DFT results

HSE06 run on BiCa2PRb2 (P4mm, No. 99) finished: calculated VBM–CBM gap = 1.70 eV
HSE06 run on LaRhPdP2 (P4/nmm) finished: calculated VBM–CBM gap = 0.00 eV
HSE06 run on Br2I2OW (C2/m, No. 12) finished: calculated VBM–CBM gap = 0.31 eV
HSE06 run on Ca3In2As4 (C2/c) finished: calculated VBM–CBM gap = 1.31 eV
HSE06 run on NaO8Pa2W (Cmmm, No. 65) finished: calculated VBM–CBM gap = 1.16 eV
GW (G0W0@r²SCAN) run on ZrS2 (zirconium disulfide) (P63mc, No. 186) finished: calculated VBM–CBM gap = 2.05 eV; vs measured: ZrS2 (phase not stated): band gap = 1.68 eV (indirect)
HSE06 run on NpBr3Cl (Pmma) finished: calculated VBM–CBM gap = 2.82 eV
r2SCAN run on InNiPdZn (F-43m, No. 216) finished: calculated VBM–CBM gap = 0.00 eV